We ran DFT (r2SCAN) on a neutral silver-site vacancy (V_Ag) in intermetallic AuAg (P-3m1) (36-atom cell) and found that its average outward breathing displacement of the defect's nearest neighbours is -0.038 Å and its maximum host-atom displacement is 0.042 Å.

We ran DFT (r2SCAN) on Al1 In4 P3 Sb2 (Imm2) and found that its D_calc is 4.910 g/cm³, its mean nearest-neighbour (NN) spacing is 2.545 Å, its lattice parameter a is 4.278 Å, its cell length b is 21.66 Å, its c-axis lattice parameter is 6.006 Å and its mean separation ⟨d⟩ between indium and its 4 closest neighbors is 2.685 Å.

When Al1 As1 Ca2 Ge1 (010) (P21/m) (4.2 Å film) is calculated with HSEsol, the calculated energy gap is 0.8 eV.

When the (101) surface of La2Hf2O5Se2 (I4/mmm) (12.0 Å film) is calculated with HISS+SOC, the calculated energy gap is 2.9 eV.

When the (100) surface of Ta4Mo3 (C2/m) (15.2 Å film) is calculated with optB86b-vdW (remark: doubtful: it includes the strain energy of another functional's geometry), the specific surface energy is 3.2 J m⁻².

When MnCoFe6Pt2Ni6 (Cm) is calculated with DFT-PBEsol, the electronic DOS in a window of about ±0.4 eV centered on the Fermi energy is 1.139 states/eV per atom, the near-EF spin polarization is -27.84 %, the maximum spin magnetic moment on a single atom is 2.966 Bohr magnetons and the mixing enthalpy with respect to Cm MnFe3PtNi3 and Cm CoFe3PtNi3 is -1.834 meV/atom.

We ran TASK on the (010) surface of CaZrO3 (calcium zirconium oxide) (Cmcm) (15.5 Å film) and found that its valence band maximum below the vacuum level is 2.7 eV.

When Cs2RbCrF6 (cesium rubidium chromium fluoride) (Fm-3m) is calculated with hybrid DFT (HSE06) (remark: doubtful: the cell and its end members may not have kept one structure), the mixing enthalpy with respect to Fm-3m Rb3CrF6 and Fm-3m Cs3CrF6 is -28.22 meV/atom.